First-principles data

harmonic transition-state theory on r2SCAN+rVV10//rev-vdW-DF2 predicts that the reaction Mo(CH3)F5* → MoF5* + CH3* on Mo(111) (remark: the same calculation in rev-vdW-DF2 missed its lab check on barriers; a lower path, on which other bonds change too, may exist; only an estimate, as no saddle converged) has a log10 of the forward rate constant in s⁻¹ (200 °C) of -1.4, a log10 of the forward rate constant in s⁻¹ (300 °C) of 1.0, a log10 of the forward rate constant in s⁻¹ (400 °C) of 2.7 and a log10 of the backward rate constant in s⁻¹ (300 °C, per site at unit coverages) of -8.3.
harmonic transition-state theory on rev-vdW-DF2 gives the reaction Ru(dmbd)(CO)3* → Ru(dmbd)(CO)2* + CO* on Ru(0001) precovered with 7.5 NH per nm² (1.59 nm² cell, dmbd: 2,3-dimethylbutadiene) (remark: this method missed its lab check on clean surfaces' barriers; a ligand is bound by another atom than usual; the layer has a lower arrangement that the search missed; may be too fast, as any rise to the separated fragments isn't counted) a log10 of the forward rate constant in s⁻¹ (200 °C) of 12.5, a log10 of the forward rate constant in s⁻¹ (300 °C) of 12.7 and a log10 of the forward rate constant in s⁻¹ (400 °C) of 12.9.
harmonic transition-state theory on rev-vdW-DF2 predicts that the Rh(CH₂CHCH₂)₂ + O → Rh(CH₂CHCH₂) + CH₂CH(CH₂)O reaction with all species adsorbed on Rh(100) (remark: this method missed its lab check on barriers; only an estimate, as no saddle converged) has a log10 of the forward rate constant in s⁻¹ (200 °C, per site at unit coverages) of -0.7, a log10 of the forward rate constant in s⁻¹ (300 °C, per site at unit coverages) of 1.6, a log10 of the forward rate constant in s⁻¹ (400 °C, per site at unit coverages) of 3.1 and a log10 of the backward rate constant in s⁻¹ (300 °C, per site at unit coverages) of 8.1.